Computed values

BiNS2F6 [Cmmm, orthorhombic]
functional: r2SCAN+D3(BJ)
remark: doubtful
me*: 1.96 m₀

C8H6O4S2W [P-1, triclinic]
functional: r2SCAN+rVV10
me*: 3.19 m₀

CF2OS [P21/c]
functional: rVV10
me*: 3.40 m₀

LiLa2TaO6 [P21/c], at 3 GPa
functional: r2SCAN+D3(BJ)-ATM
me*: 2.02 m₀

orthorhombic tridymite (SiO2) [C2221, orthorhombic]
functional: DFT (r2SCAN)
me*: 0.55 m₀
lab value: SiO2 (amorphous): electron mass = 0.5 m_e (film, tunnelling effective mass, thermally grown thin oxide, Fowler-Nordheim tunnelling)

Hg3Bi2S2Cl8 [C2/m, monoclinic]
functional: DFT-LDA
me*: 1.42 m₀

ScBiO4 [Cmmm], at 6 GPa
functional: LMBJ
me*: 0.37 m₀

LiTaIrAl [F-43m]
functional: SCAN+rVV10
me*: 0.31 m₀